First-principles data

1. LiSb<sub>3</sub>O<sub>4</sub>Br<sub>2</sub> (Amm2): HSE06 volume per atom 17.6 Å³ per atom
2. Mo<sub>3</sub>Au<sub>5</sub> (Pmm2): PET-OMat-S (machine-learned potential) volume per atom 17.2 Å³ per atom
3. TbRu₂CP (#63): PBEsol volume per atom 14.3 Å³ per atom
4. AlGaTeSSe (Pc): PET-OMat-S+D3(BJ) (machine-learned potential) volume per atom 27.7 Å³ per atom